{"compound": "amorphous InGaZnO4 of low density (5.24 g/cm³)", "system": "O atom (bonded to 3 In; to 4 In without the defect; 3.60 Å from the defect) at an O vacancy holding one H (charge -1; as H on metal; the missing O was bonded to 2 In and 1 Zn; nearest metals In at 1.6 Å, In at 1.8 Å, Zn at 2.2 Å, Zn at 2.6 Å and In at 3.4 Å)", "method": "LAK on r2SCAN geometries", "remark": "such values missed their lab check; a learned potential made the glass; metals trap two of the electrons, and in HSE06 such forms are almost never as stable as charge +1", "C_Q(¹⁷O) [MHz]": 4.47}
{"compound": "cubic germanium (Ge)", "space_group": "Fd3̄m", "system": "Hf_Ge at the ISF on the (111) plane, net charge 0 e", "method": "r2SCAN (VASP)", "hafnium Bader net charge at the nearest site to the fault plane [e]": 1.5, "minimum Hf–Ge separation for the site nearest the fault plane [Å]": 2.602, "distance of the Hf atom from its nominal position when occupying the site nearest the fault plane [Å]": 0.02, "Bader charge of Hf far from the fault [e]": 1.5, "shortest Hf–Ge bond length far from the fault [Å]": 2.603, "off-center displacement of Hf far from the fault [Å]": 0.01}
{"compound": "Si(110), with one H on each top Si atom", "system": "etch step (*Si)SiF3 + HF(g) + NH3(g) → *SiH + NH3(g) + SiF4(g) (HF breaking the last Si-Si back bond, with NH3 as the proton's relay; once the site has reacted with 2 HF), 1.25 nm² cell", "method": "r2SCAN+rVV10", "remark": "this method missed its lab check on barriers; may include the relief of strain in an etched pit", "E(TS) − E(adsorbed products) [eV]": 2.51}
{"compound": "cubic LuRu", "space_group": "Pm3̄m", "system": "crystal structure from r2SCAN", "method": "PBEsol", "specific Sharvin conductance, (001) plane [×10¹⁵ S/m²]": 1.06, "specific Sharvin conductance, (110) plane [×10¹⁵ S/m²]": 1.16, "specific Sharvin conductance, (111) plane [×10¹⁵ S/m²]": 1.18}
{"compound": "gaseous SI", "system": "name: sulfur monoiodide", "method": "B2GP-PLYP-D3(BJ)//ωB97X-D3(BJ)", "remark": "not checked against measurements", "vertical ionization potential [eV]": 8.95, "vertical electron affinity [eV]": 2.36, "adiabatic electron affinity (AEA) [eV]": 2.47, "VDE of the anion [eV]": 2.50}
{"compound": "the gas-phase dissociative ionization e⁻ + Hdmpd → (CH3)2CCHC(CH2)2 + H⁺ + 2 e⁻", "system": "parent molecule: 2,4-dimethyl-1,3-pentadiene", "method": "ωB97M-V//ωB97X-D3(BJ)", "reaction threshold energy from thermochemistry at 0 K [eV]": 17.21}
{"compound": "amorphous phase of In-Ga-Zn-O with 2:2:1 cation stoichiometry", "system": "Ga atom (bonded to 4 O at 1.81 to 1.88 Å), non-defective cell, melt-quench realization 1", "method": "r2SCAN", "remark": "such values missed their lab check; a learned potential made the glass; the sign means little, as η is near 1", "C_Q(⁷¹Ga) [MHz]": 9.0, "electric field gradient asymmetry parameter": 0.92}
{"compound": "SnS-structured monolayer SnSe", "system": "+4% zigzag strain, transverse lattice parameter fixed, optimized from a polar starting geometry", "method": "HSE06 on r2SCAN+rVV10 geometries", "remark": "not checked against measurements", "valence band maximum relative to the vacuum above (at 0.78 of the way from Γ to X) [eV]": -5.026, "conduction band minimum relative to the vacuum above (at 0.80 of the way from Γ to X) [eV]": -3.280}
{"compound": "gaseous RuOBr3", "system": "name: tribromooxoruthenium", "method": "binary-encounter-Bethe (BEB) theory on Hartree-Fock orbitals with an ωB97M-V threshold", "remark": "not checked against measurements; Hartree-Fock's electronic state may differ from DFT's", "⟨σ_ion v⟩ for Maxwellian electrons at kT_e = 2 eV [m³/s]": 4e-16, "⟨σ_ion v⟩ for Maxwellian electrons at kT_e = 3 eV [m³/s]": 3.5e-15, "⟨σ_ion v⟩ for Maxwellian electrons at kT_e = 5 eV [m³/s]": 2.3e-14, "⟨σ_ion v⟩ for Maxwellian electrons at kT_e = 10 eV [m³/s]": 1.2e-13}
{"compound": "oxygen substituting for a single rhodium atom 0.8 Å beneath the silicon-terminated (011) surface of RhSi in the MnP structure", "system": "c > a > b cell setting, O does not stay on the site when relaxed", "method": "r2SCAN+rVV10 on rescaled rev-vdW-DF2 geometries", "remark": "the same calculation in rev-vdW-DF2 missed its lab check on pure metals", "ΔE for host + H₂O(g) → host with O replacing one Rh + H₂(g) + Rh(s) [eV]": 1.81, "segregation energy relative to the equivalent site 3.3 Å below the surface (negative if this site is favored) [eV]": -0.84}
{"compound": "WSi2", "space_group": "I4/mmm", "system": "(213) surface, axes: 3.2 × 3.2 × 7.9 Å", "method": "RPBE//rev-vdW-DF2", "remark": "not checked against measurements", "E_vac − EF [eV]": 4.2, "observed": "WSi2 (I4/mmm): work function = 4.62 eV"}
{"compound": "wurtzite GaN", "space_group": "P63mc", "system": "Cd on Ga's site next to Si on Ga's site, net spin 1 μB at charge +1 and 0 μB at charge 0", "method": "DD-r2SCAN", "remark": "from an extrapolated curve; such barriers missed their lab check, and real ones can be far lower", "classical barrier to hole trapping by the defect in charge state 0, from configuration-coordinate curves [eV]": 0.00, "Marcus barrier height for hole trapping at the defect with charge 0 [eV]": 0.01}
{"compound": "two-atom system of uncharged Se and Kr in free space", "system": "energies in the center-of-mass system, classical scattering by the repulsive branch of the lowest state identified", "method": "scalar-relativistic LDA", "remark": "not checked against measurements", "transport cross section at 100 eV [Å²]": 4.49, "transport cross section at 300 eV [Å²]": 2.72, "transport cross section at 1000 eV [Å²]": 1.45, "transport cross section at 3000 eV [Å²]": 0.760}
{"compound": "methylated amorphous SiO₂ with 2.8 Si-CH₃/nm² and 1.4 OH/nm² (model of SiOCH)", "system": "reaction triazole → C2H2N3* + H* (by N-H scission, opening one of the surface's Si-O bonds; triazole = 1,2,4-triazole), 1.45 nm² slab cell, gas phase at 10 Pa", "method": "transition-state theory on HSE06-D3(BJ)//r2SCAN+rVV10", "remark": "r2SCAN+rVV10 missed its lab check on sticking probabilities; one patch of a glass that a learned potential made; the slab may have a lower form; with estimated vibrations", "log10 of the rate constant from the adsorbed state in s⁻¹ at 250 °C": -9.2}
{"compound": "two-atom system of uncharged Ne and La in free space", "system": "collision: head-on, energy: CM frame, electronic state: lowest found", "method": "scalar-relativistic MP2", "remark": "not checked against measurements", "minimum approach distance at an energy of 1 eV [Å]": 2.246, "minimum approach distance at an energy of 3 eV [Å]": 1.911, "minimum approach distance at an energy of 10 eV [Å]": 1.582, "minimum approach distance at an energy of 100 eV [Å]": 0.974, "minimum approach distance at an energy of 300 eV [Å]": 0.746, "minimum approach distance at an energy of 1000 eV [Å]": 0.510}
{"compound": "amorphous In-Ga-Zn oxide (In:Ga:Zn = 5:1:3)", "system": "In atom (bonded to 6 O; 3.95 Å from the defect) at an O vacancy holding two H (charge 0; as two H on metals; the missing O was bonded to 3 In and 1 Ga; nearest metals Ga at 1.9 Å, In at 2.3 Å, In at 2.3 Å, In at 2.4 Å and In at 3.5 Å)", "method": "LAK on r2SCAN geometries", "remark": "such values missed their lab check, which had only other elements; a learned potential made the glass; the sign means little, as η is near 1", "nuclear quadrupole interaction constant C_Q(¹¹⁵In) [MHz]": -131}
{"compound": "two-atom system of uncharged Ru and Sb in free space", "system": "lowest potential curve found, separated-atom asymptote set to zero", "method": "scalar-relativistic ωB97M-V", "remark": "not checked against measurements", "pair potential V(r) at r = 1.4 Å [eV]": 45.30, "pair potential V(r) at r = 1.5 Å [eV]": 28.41, "pair potential V(r) at r = 1.6 Å [eV]": 17.30, "pair potential V(r) at r = 1.8 Å [eV]": 5.191, "pair potential V(r) at r = 2 Å [eV]": 0.169, "pair potential V(r) at r = 2.2 Å [eV]": -1.555}
{"compound": "amorphous phase of In-Ga-Zn-O with 1:3:6 cation stoichiometry", "system": "O atom (bonded to 2 Ga and 1 Zn; 3.42 Å from the defect) at an O vacancy (charge 0; the missing O was bonded to 1 Ga and 3 Zn; nearest metals Zn at 1.5 Å, Zn at 1.6 Å, Zn at 1.9 Å, Ga at 2.6 Å and Zn at 3.1 Å)", "method": "HSE06 on r2SCAN geometries", "remark": "such values missed their lab check; a learned potential made the glass; includes a lasting rearrangement of the glass", "C_Q(¹⁷O) [MHz]": -4.65}
{"compound": "amorphous MoO₃ with 4.1 OH/nm² (model of the native oxide on Mo)", "system": "reaction Ru(C6H6)(chd) → C12H13Ru* + H* (by C-H scission; Ru(C6H6)(chd) = (benzene)(1,3-cyclohexadiene)ruthenium), 1.46 nm² slab cell, gas phase at 10 Pa", "method": "transition-state theory on optB88-vdW//r2SCAN+rVV10", "remark": "r2SCAN+rVV10 missed its lab check on sticking probabilities; a by-product's leaving isn't counted; a lower path may exist; an upper limit; its electronic state is in doubt; one patch of a glass that a learned potential made; the product can fall back, so it assumes a further step that takes 1 s; with estimated vibrations", "log10 of the net turnover frequency in s⁻¹ at 150 °C, neglecting competing reactions": -9.8, "log10 of the net turnover frequency in s⁻¹ at 250 °C, neglecting competing reactions": -8.0, "log10 of the net turnover frequency in s⁻¹ at 350 °C, neglecting competing reactions": -7.2, "log10 of the net turnover frequency in s⁻¹ at 450 °C, neglecting competing reactions": -8.0}
{"compound": "aluminum nitride (AlN)", "system": "Sb at the Al position, neutral defects, 1 × 10²⁰ cm⁻³, directionally averaged", "method": "PBEsol (partly with r2SCAN force constants) + T-matrix and Boltzmann transport", "remark": "the same calculation in r2SCAN missed its lab check", "κL (300 K, defect mass perturbation only) [W/m·K]": 128, "phonon thermal conductivity at 300 K with defect-induced force-constant changes but no mass difference [W/m·K]": 121}
{"compound": "amorphous HfO2 with 6.7 F per nm²", "system": "reaction Hf* + F* + Sn(acac)2(g) → Hf(acac)* + SnF(acac)(g) at a top Hf atom (originally bonded to 5 F and 1 O), 1.19 nm² cell", "method": "ωB97M-V//r2SCAN+rVV10", "remark": "not checked against measurements; a state may be metastable; one patch of a glass that a learned potential made; the surface is metastable, as it has a lower form", "reaction energy of ligand uptake [eV]": -0.72}
{"compound": "Zr at the Σ7 symmetric tilt grain boundary with [0001] tilt axis and (213̄0) boundary plane in hcp Ru", "system": "Ru substitutional site, 0.8 Å off the boundary plane, 1 solute/0.61 nm²", "method": "r2SCAN", "remark": "this method missed its lab check", "impurity segregation energy with respect to the substitutional position in bulk Ru (negative = attractive) [eV]": -0.90}
{"compound": "fivefold site on the (100) surface of ScF₃", "system": "reaction Sc* + 3 F* + C2H6(g) → Sc vacancy + ScF2(C2H5)(g) + HF(g) at a top Sc atom (originally bonded to 5 F), 1.62 nm² slab cell", "method": "ωB97M-V//r2SCAN+rVV10", "remark": "r2SCAN+rVV10 missed its lab check on which materials etch; the vacancy's form may be peculiar to r2SCAN+rVV10", "energy change of the overall reaction per etched atom [eV]": 8.01}
{"compound": "reaction TiF* + H* → Ti* + HF* on Al-terminated γ-TiAl(110)", "method": "r2SCAN+rVV10//rev-vdW-DF2", "remark": "this method puts whole depositions too far uphill; the energy of spin polarization is rev-vdW-DF2's; the slab's lower magnetic state isn't used", "reaction energy at infinite separation of the adsorbed species [eV]": 2.73}